First-principles data

## InP (F-43m) with Se replacing 3.7% of the P atoms (7.3×10²⁰ cm⁻³), regular array of uncharged dopant atoms, r2SCAN+rVV10-optimized cell of the undoped host, spin-orbit effects omitted
r2SCAN results
remark: the same calculation in HSE06 missed its lab check; the Fermi level is uncertain; the sampled k-points may miss some valleys
E_F relative to the VB edge: 2.017 eV
optical band gap widening: 1.028 eV

## AlN(10-10) surface with each top-layer Al capped by one NH2 and each top-layer N by one H, band of the symmetric N-H stretch of weakly hydrogen-bonded NH2 bonded to Al (one mode per cell) at the reacting site after the step N-H* + Hf(NMe2)4 → N-Hf(NMe2)3* + HNMe2, lateral cell size 0.9 nm²
r²SCAN+rVV10 results
remark: noisy force constants; the product may have lower forms
Cartesian harmonic force constant k coupling the two atoms along their bond: 41.2 eV/Å²

## P21/c monoclinic phase of Hf0.5Zr0.5O2 with Ti dopants occupying 6.25% of cation sites, lattice-matched to the polar phase's (001) plane under -3% biaxial strain, own minimum-energy orientation, cation disorder from a single Hf15Zr15Ti2O64 SQS
r²SCAN+rVV10 results
monoclinic β angle: 97.6 deg
unit-cell volume per cation site: 32.98 Å3
mean in-plane stress (tensile positive): -14.1 GPa

## Cl solute at an asymmetric (10 -6 -4 1)/(8 -6 -2 -9) boundary (θ = 70°) in HCP Ru, minimum-energy arrangement found, solute density 7.94 atoms nm⁻²
r2SCAN results
remark: not checked against measurements; the solute changed the boundary's structure; a lower structure may exist
per-solute average segregation energy vs. the ground-state site in bulk Ru, negative if bound: -4.05 eV

## wurtzite MgO with 6 Be for Mg in 16 formula units, one quasi-random structure, cell and atomic positions fully optimized
PBEsol results
remark: not checked against measurements; the rock-salt cell is probably only metastable; the rock-salt cell is far from its ideal form; the wurtzite cell's phonons weren't tested
energy relative to the rock-salt phase: -79.8 meV per formula unit

## amorphous InGaZnO_x (In/Ga/Zn molar ratio 2/1/2), 13 O atoms (those within 4 Å of the defect) at interstitial H (charge -1; as H on metal; nearest metals Ga at 1.6 Å, Ga at 2.1 Å, Zn at 2.9 Å, Ga at 3.2 Å and Ga at 3.2 Å)
r2SCAN results
remark: not checked against measurements; a learned potential made the glass; usually not the lowest form at this charge; without the cell's charged background, about 0.2 eV higher per unit of positive charge
average initial-state O 1s core-level binding energy shift relative to the same atoms in the defect-free structure: -0.05 eV

## rhodium aluminide (RhAl) (space group Pm-3m), freestanding 1.94 nm thick membrane with (100) surface orientation, made, 13 atomic layers, Al-terminated on both sides, T = 300 K, transport along [011]
r2SCAN results
remark: not checked against measurements; magnetic here, unlike the bulk, perhaps spuriously
width-normalized ballistic conductance at ΔE_F = -0.2 eV: 11.6 G₀/nm
width-normalized ballistic conductance at ΔE_F = -0.1 eV: 12.3 G₀/nm
width-normalized ballistic conductance at ΔE_F = +0.1 eV: 13.9 G₀/nm
width-normalized ballistic conductance at ΔE_F = +0.2 eV: 15.0 G₀/nm

## isolated system of one neutral barium atom and one neutral tantalum atom, lowest state found, E(AB) − E(A) − E(B)
scalar-relativistic PBE0 results
remark: not checked against measurements
potential energy of interaction with the atoms 0.9 Å apart: 491.1 eV
potential energy of interaction with the atoms 1 Å apart: 313.5 eV
potential energy of interaction with the atoms 1.1 Å apart: 203.1 eV

## amorphous InGaZnO_x (In/Ga/Zn molar ratio 1/4/1), O atom (neighbours Ga at 1.90 Å (which has 4 O), Ga at 1.91 Å (4 O), In at 2.25 Å (4 O), Zn at 2.48 Å (5 O); 3.08 Å from the defect) at an O vacancy (charge +1; the missing O was bonded to 1 In and 1 Ga; nearest metals Ga at 1.9 Å, In at 1.9 Å, Ga at 2.7 Å, Zn at 3.0 Å and Ga at 3.6 Å)
LAK on r²SCAN geometries results
remark: not checked against measurements; a learned potential made the glass; this form is never the stable one in HSE06
¹⁷O isotropic hfcc: -65.8 MHz
oxygen-17 principal hyperfine parameter A of smallest magnitude: -53.1 MHz
intermediate-magnitude ¹⁷O A-tensor principal component: -53.4 MHz
largest-magnitude principal value of the ¹⁷O hyperfine tensor: -90.9 MHz

## amorphous In-Ga-Zn oxide (In:Ga:Zn = 1:1:2), O vacancy holding one H (charge 0; as H on metal; the missing O was bonded to 1 In and 2 Zn; nearest metals Zn at 1.8 Å, Zn at 2.2 Å, Zn at 2.8 Å, In at 3.0 Å and Zn at 3.3 Å)
HSE06 on r²SCAN geometries results
remark: not checked against measurements; a learned potential made the glass; it may ionize in a larger cell; this form is never the stable one in HSE06
rms width of the whole ESR spectrum from In, Ga and H hyperfine coupling: 295.5 mT
overall ESR hyperfine broadening from In, Ga and H nuclei (standard deviation σ, single dominant nucleus excluded): 112.0 mT
participation ratio (PR) of the spin density as a fraction of a roughly 160-atom cell: 0.048

## InGaZnO4 in the amorphous phase, In atom (bonded to 5 O; to 6 O without the defect; 3.27 Å from the defect) at an O vacancy holding one H (charge -1; as H on metal; the missing O was bonded to 2 In and 1 Zn; nearest metals In at 1.9 Å, Zn at 2.2 Å, In at 2.2 Å, Ga at 3.3 Å and Ga at 3.6 Å)
r2SCAN results
remark: such values missed their lab check, which had only other elements; a learned potential made the glass; it may ionize in a larger cell; metals trap two of the electrons, and in HSE06 such forms are almost never as stable as charge +1; includes a lasting rearrangement of the glass
QCC C_Q for In-115: -176 MHz
EFG asymmetry parameter η: 0.69

## amorphous silicon oxycarbide with 9% C and no H (modelled as Si42C10O64), reaction Si-C + H2O → Si-OH + H-C of one molecule with one Si-C bond, at one 1.98 Å bond picked for a low product, with the attacked Si bonded to 3 O and 1 C, and the leaving C to 4 Si at angles of 108°, 108° and 120° to the bond
r²SCAN+rVV10 results
remark: barely checked against measurements; the glass is a bond-switching model; other bonds change too; probably about 0.2 eV too low, to judge by coupled cluster on molecules; the highest of 3 saddles; includes the molecule's move from another atom, where it may react more easily; a higher saddle may lie on the way
barrier to reaction from the molecule's energetically most favourable state beside the bond: 1.30 eV

## bare (100)-oriented Si substrate with p(2×2)-ordered buckled dimers vs. an a-HfO2 substrate with 6.7 surface OH groups/nm², initial uptake of PH3 with no inhibitor, precursor gas at 10 Pa
transition-state theory on HSE06-D3(BJ)//r²SCAN+rVV10 (no better than guessing on published processes) results
remark: r2SCAN+rVV10 missed its lab check on sticking probabilities; first steps on ideal surfaces, not a film's selectivity; one patch of a glass that a learned potential made; the limits are for a further step that takes 1 s or no time; this approach missed its lab check on selectivity; uptake on HfO2 may be too low; uptake on bare Si may be too low
lower bound on log10 of the ratio of the uptake rate on bare Si to that on HfO2 at 400 °C: 4.6
lower bound on log10 of the ratio of the uptake rate on bare Si to that on HfO2 at 500 °C: 2.8
lower bound on log10 of the ratio of the uptake rate on bare Si to that on HfO2 at 600 °C: 1.1
upper bound on log10 of the ratio of the uptake rate on bare Si to that on HfO2 at 400 °C: 15.7
upper bound on log10 of the ratio of the uptake rate on bare Si to that on HfO2 at 500 °C: 15.1
upper bound on log10 of the ratio of the uptake rate on bare Si to that on HfO2 at 600 °C: 13.7

## atomic F adsorbed on Si-terminated tetragonal MoSi2(112) precovered with 9.7 F per nm², simulation cell of 1.24 nm² in the surface plane
RPBE//rev-vdW-DF2 results
remark: the same calculation in rev-vdW-DF2 missed its lab check on clean surfaces; the surface itself rearranges; may include a further rebuilding of the surface
E_ads (negative if bound): -4.15 eV
coverage-induced change in adsorption energy from the clean surface (positive if weaker): 1.07 eV

## pristine monoclinic HfO2(-111), C atom (bonded to 3 H and Si; one of 2 alike) of intact adsorbed SiMe2(NMe2)2, surface coverage 0.76 nm⁻²
HSE06 ΔSCF on r²SCAN+rVV10 geometries results
remark: not checked against measurements; at best metastable, as a reacted form is lower
ΔBE(C 1s) relative to C bonded to 3 H and 1 Si in Me2Si(NMe2)2(g): 0.00 eV

## boron nitride (BN) (space group F-43m), V_B, charge -2, spin 1/2, about C3v symmetry, nucleus: N with 3 B at 1.52 Å, with the most spin
r²SCAN on HSE06 geometries results
remark: in a test radical the isotropic part was over 25% off the all-electron value
a_iso(¹⁴N): 71.1 MHz
¹⁴N anisotropic hyperfine constant b (A∥ = a + 2b): 33.9 MHz